Computed values

Calculations on the (100) surface of TiVO4 in I-4m2 (5.7 Å film) with GGA-PBE yield a magnetic moment per atom of 0.13 μ_B/atom. With GGA-PBEsol, we obtain for a neutral calcium vacancy (VCa) in orthorhombic CaHg in Cmmm (in-plane strain: +1% biaxial, plane: (110), cell size: 32 atoms, μ_Hg at the Hg-rich limit) an energy of formation of 0.96 eV. With PBE0@PBE, we obtain for the (100) face of monoclinic hafnium zirconate in P2_1 (t_film = 15.3 Å) a calculated lowest direct bandgap of 6.094 eV. With optB86b-vdW, we obtain for the (10-11) face of rhombohedral elemental bismuth (t_film = 18.9 Å) an electronic density of states near the Fermi level (within about 0.2 eV) of 0.238 states/eV per atom.